* LaY5SbAs5 (space group P1, triclinic): PET-OMAD-S (machine-learned potential) shear modulus (Hill average) 38.03 GPa, Young's modulus (Hill average) 97.18 GPa, highest zone-centre vibration of the computed cell 192.8 cm⁻¹, energy of mixing from LaY5Sb6 and LaY5As6 in the C2/m structure 12.51 meV/atom, Poisson's ratio (Hill average) 0.278, longitudinal speed of sound in a polycrystal 4.583 km/s
* Co5Pd3 (space group Amm2, orthorhombic): SevenNet-0 (machine-learned potential) shear modulus (Hill average) 43.16 GPa, Young's modulus (Hill average) 118.9 GPa, highest zone-centre vibration of the computed cell 233.8 cm⁻¹, energy of mixing from Co and Pd in the P63/mmc structure 74.15 meV/atom, Poisson's ratio (Hill average) 0.378, longitudinal speed of sound in a polycrystal 4.714 km/s
* Ti2NiAu (space group P4mm, tetragonal): SevenNet-0 (machine-learned potential) shear modulus (Hill average) 24.43 GPa, Young's modulus (Hill average) 69.36 GPa, elastic constant C11 146.3 GPa, elastic constant C12 141.0 GPa, elastic constant C13 124.3 GPa, elastic constant C33 240.8 GPa
* Ca2LaY (space group P4mm): PET-OMat-S (machine-learned potential) shear modulus (Hill average) 10.66 GPa, Young's modulus (Hill average) 27.51 GPa, elastic constant C11 42.48 GPa, elastic constant C12 7.99 GPa, elastic constant C13 17.87 GPa, elastic constant C33 25.81 GPa